{"compound": "O-vacancy defect with 2 added H near the interface of amorphous SiO2 on amorphous InGaZnO4, model 2", "system": "2.3 Å from interface 1 on the amorphous InGaZnO4 side", "method": "HSE06", "remark": "one site in one model; the defect moves or rebonds away from this site; an unsure charge correction; a lower structure may be missing; not checked against measurements", "binding energy (positive if bound) relative to 2 free H atoms (charge +2 before and after) [eV]": 3.85}
{"compound": "near-interfacial V_O defect containing 2 added H atoms, a-Al2O3 on a-InGaZnO4", "system": "0.4 Å from interface 2 on the amorphous Al2O3 side", "method": "HSE06", "remark": "one site in one model; includes a wider rearrangement of the stack; an unsure charge correction; a lower structure may be missing; not checked against measurements", "binding energy (positive if bound) relative to 2 free H atoms (charge +2 before and after) [eV]": 4.94}
{"compound": "an O vacancy with added 2 H near the interface of amorphous Al2O3 on amorphous InGaZn4O7", "system": "0.7 Å into the amorphous Al2O3 from interface 1", "method": "r2SCAN", "remark": "one site in one model; includes a wider rearrangement of the stack; a lower structure may be missing; not checked against measurements", "binding energy (positive if bound) relative to 2 free H atoms (charge +2 before and after) [eV]": 5.07}
{"compound": "near-interfacial V_O defect containing 2 added H atoms, a-HfO2 on a-InGa3Zn2O8", "system": "0.2 Å from interface 1 on the amorphous HfO2 side", "method": "HSE06", "remark": "one site in one model; includes a wider rearrangement of the stack; a lower structure may be missing; the passivant doesn't stay bonded at the defect; not checked against measurements", "binding energy (positive if bound) relative to 2 free H atoms (Fermi level at the VBM of amorphous InGa3Zn2O8) [eV]": 10.97, "binding energy (positive if bound) relative to 2 free H atoms (Fermi level at mid-gap of amorphous InGa3Zn2O8) [eV]": 8.11, "binding energy (positive if bound) relative to 2 free H atoms (Fermi level at the CBM of amorphous InGa3Zn2O8) [eV]": 5.25}